Calculated properties

- Ca(ClO₄)₂ [Fddd, no. 70]: DFT (r2SCAN) net spin moment 0.00 μ_B/atom
- barium cobalt niobium oxide (Ba₂CoNbO₆) [C2/c, no. 15]: r2SCAN+U net spin moment 0.00 μ_B/atom